PBE run on CoNaO4Rb2 (I-42m, No. 121) finished: maximum local moment m_max = 2.08 Bohr magnetons, μ_0M_s = 0.00 T, magnetic energy difference ΔE = E_other − EFM (lowest-energy other order) = -47.9 meV per magnetic atom
PBE run on Cs2TlFeF6 (Fm-3m) finished: maximum local moment m_max = 3.91 Bohr magnetons, μ_0M_s = 0.00 T, magnetic energy difference ΔE = E_other − EFM (lowest-energy other order) = -6 meV per magnetic atom
HSE06 run on F6TcV (R-3, No. 148) finished: maximum local moment m_max = 2.20 Bohr magnetons, μ_0M_s = 0.00 T
r²SCAN+rVV10 run on Bi2Mn5Se2 (P-3m1, No. 164) (remark: the magnetic order is undecided) finished: maximum local moment m_max = 4.39 Bohr magnetons, μ_0M_s = 0.00 T, absolute DOS spin polarization at EF = 0.0 %, magnetic energy difference ΔE = E_other − EFM (lowest-energy other order) = -200.2 meV per magnetic atom
r2SCAN run on Hf2N4UZr (R-3m, No. 166) (remark: the magnetic order is undecided) finished: maximum local moment m_max = 1.60 Bohr magnetons, μ_0M_s = 0.24 T, absolute DOS spin polarization at EF = 18 %, magnetic energy difference ΔE = E_other − EFM (lowest-energy other order) = 0.0 meV per magnetic atom
r2SCAN run on Ga3Gd (Pm-3m, No. 221) finished: maximum local moment m_max = 7.12 Bohr magnetons, μ_0M_s = 0.00 T, absolute DOS spin polarization at EF = 0.0 %, magnetic energy difference ΔE = E_other − EFM (lowest-energy other order) = -39 meV per magnetic atom
r²SCAN+U run on Ba2CoNbO6 (I4/mmm, No. 139) finished: maximum local moment m_max = 2.97 Bohr magnetons, μ_0M_s = 0.00 T, magnetic energy difference ΔE = E_other − EFM (lowest-energy other order) = -29 meV per magnetic atom
r2SCAN run on ordered Zr0.5Ti0.5Fe2 (F-43m, No. 216) finished: maximum local moment m_max = 2.51 Bohr magnetons, μ_0M_s = 0.95 T, absolute DOS spin polarization at EF = 8 %
r²SCAN+U run on CsF6NiTl (F-43m, No. 216) finished: maximum local moment m_max = 1.75 Bohr magnetons, μ_0M_s = 0.00 T, magnetic energy difference ΔE = E_other − EFM (lowest-energy other order) = -12.7 meV per magnetic atom
r2SCAN run on NaRuO3 (Pnna) finished: maximum local moment m_max = 1.55 Bohr magnetons, μ_0M_s = 0.59 T
r2SCAN run on CuH4Na2O4 (P2_1/c, No. 14) finished: maximum local moment m_max = 0.66 Bohr magnetons, μ_0M_s = 0.00 T, magnetic energy difference ΔE = E_other − EFM (lowest-energy other order) = -7 meV per magnetic atom
r²SCAN+U run on KNiO2 (I-42d) finished: maximum local moment m_max = 1.81 Bohr magnetons, μ_0M_s = 0.00 T, magnetic energy difference ΔE = E_other − EFM (lowest-energy other order) = -175 meV per magnetic atom
PBE run on SrFe2Si2 (I4/mmm) finished: maximum local moment m_max = 0.65 Bohr magnetons, μ_0M_s = 0.00 T, absolute DOS spin polarization at EF = 0.0 %, magnetic energy difference ΔE = E_other − EFM (lowest-energy other order) = -3.9 meV per magnetic atom
r2SCAN run on IrNV2 (P-6m2, No. 187) finished: maximum local moment m_max = 0.57 Bohr magnetons, μ_0M_s = 0.00 T, absolute DOS spin polarization at EF = 0.0 %, magnetic energy difference ΔE = E_other − EFM (lowest-energy other order) = -11 meV per magnetic atom
r²SCAN+rVV10 run on Cu2MnS2 (P-3m1, No. 164) finished: maximum local moment m_max = 4.34 Bohr magnetons, μ_0M_s = 0.00 T, magnetic energy difference ΔE = E_other − EFM (lowest-energy other order) = -11.2 meV per magnetic atom
r²SCAN+rVV10 run on Br3CsNi (P6_3/mmc, No. 194) finished: maximum local moment m_max = 1.54 Bohr magnetons, μ_0M_s = 0.00 T, magnetic energy difference ΔE = E_other − EFM (lowest-energy other order) = -9 meV per magnetic atom
r²SCAN+U run on Cl8CrCs4In (I4/mmm, No. 139) finished: maximum local moment m_max = 3.00 Bohr magnetons, μ_0M_s = 0.00 T, magnetic energy difference ΔE = E_other − EFM (lowest-energy other order) = -34 meV per magnetic atom
r2SCAN run on Sr2NiIrO5 (P4/mmm) finished: maximum local moment m_max = 1.28 Bohr magnetons, μ_0M_s = 0.30 T, absolute DOS spin polarization at EF = 96 %, magnetic energy difference ΔE = E_other − EFM (lowest-energy other order) = 19 meV per magnetic atom
HSE06 run on CuGaO6Pr2 (P2_1/c, No. 14) (remark: 4f moments left out) finished: maximum local moment m_max = 1.09 Bohr magnetons, μ_0M_s = 0.00 T, magnetic energy difference ΔE = E_other − EFM (lowest-energy other order) = -18 meV per magnetic atom
r2SCAN run on Cr3Zr4S8 (P-3m1) finished: maximum local moment m_max = 3.42 Bohr magnetons, μ_0M_s = 0.50 T, absolute DOS spin polarization at EF = 2 %, magnetic energy difference ΔE = E_other − EFM (lowest-energy other order) = 36 meV per magnetic atom
PBE run on CrRb4Se4Zn (Cmme, No. 67) finished: maximum local moment m_max = 3.31 Bohr magnetons, μ_0M_s = 0.00 T, magnetic energy difference ΔE = E_other − EFM (lowest-energy other order) = -100 meV per magnetic atom
HSE06 run on gamma-Fe2O4Si (Fd-3m, No. 227) finished: maximum local moment m_max = 3.50 Bohr magnetons, μ_0M_s = 0.00 T, magnetic energy difference ΔE = E_other − EFM (lowest-energy other order) = -5 meV per magnetic atom [observed: Fe2O4Si (fayalite, Pnma): ordered moment = 3.83 μB (for Fe, 35 K, M2 site, neutron diffraction)]
r²SCAN+U run on Ni2O4Zn (I4_1/amd, No. 141) (remark: the magnetic order is undecided) finished: maximum local moment m_max = 0.99 Bohr magnetons, μ_0M_s = 0.34 T, magnetic energy difference ΔE = E_other − EFM (lowest-energy other order) = 2 meV per magnetic atom
r2SCAN run on CrLa2O6Os (P2_1/c, No. 14) finished: maximum local moment m_max = 2.35 Bohr magnetons, μ_0M_s = 0.19 T, magnetic energy difference ΔE = E_other − EFM (lowest-energy other order) = -28 meV per magnetic atom